Q: What does r2SCAN molecular dynamics give for one impact of a neutral 15 eV Ar atom on F- and NH-containing amorphous Si3N4 after atomic rearrangement (impinging along the normal, 0.1 Å off the middle of the widest gap between top atoms, lateral distances 0.24 Å to H sitting 1.7 Å below the top and 0.37 Å to N sitting 2.5 Å below the top, 0 K slab) (remark: not checked against measurements; one trajectory, not a mean; a learned potential made the glass)?
A: The number of the slab's bonds left broken is 0.00.